Calculated properties

| crystal | symmetry | functional | average volume per atom [Å^3/atom] |
|---|---|---|---|
| Al1 Ca1 Li2 S4 | I-42m, no. 121 | r²SCAN | 19.6 |